Simulation summary

Ba4AsSe2Cl in P2/m, no. 10 / DSH / calculated min. direct gap 1.654 eV
Ag3Na2Br5 in C2/m, no. 12 / GAM / atomic volume 28 Å³/atom
KRbSe in P4/nmm, no. 129 / r2SCAN / atomic volume 37 Å³/atom
Al2CuAgTe4 in I-42m, no. 121 / HISS / lowest zone-centre optic mode frequency (negative when imaginary) 54.57 cm⁻¹
LuRu3B in Pm-3m / rev-vdW-DF2 / density of states within about 0.2 eV of the Fermi energy 1.396 states/eV per atom
V2Pd5Pt in I4/mmm / HSE06 (remark: not the ground state) / atomic volume 15 Å³/atom
Zn2BeCdO4 in I-42m, no. 121 / PBEsol / lowest zone-centre optic mode frequency (negative when imaginary) 113.4 cm⁻¹
Be4MgS2Se3 in Imm2, no. 44, keeping the CdBe4S2Se3 lattice / PBEsol (remark: without LO-TO splitting) / ω_max(Γ) 594 cm⁻¹